First-principles data

crystal	space group	method	result
Al$_2$Ca$_3$Ge$_4$	C2/m	DFT (r2SCAN)	states at the Fermi level per eV per atom of its element (Ca 3d) 0.21; states at the Fermi level per eV per atom of its element (Al 3p) 0.11; states at the Fermi level per eV per atom of its element (Ge 4s) 0.013; states at the Fermi level per eV per atom of its element (Ge 4p) 0.54
K$_2$S$_6$U$_2$Zr	C2/m	r2SCAN+rVV10	states at the Fermi level per eV per atom of its element (U 6d) 0.065; states at the Fermi level per eV per atom of its element (U 5f) 0.48; states at the Fermi level per eV per atom of its element (Zr 4d) 0.11; states at the Fermi level per eV per atom of its element (S 3p) 0.028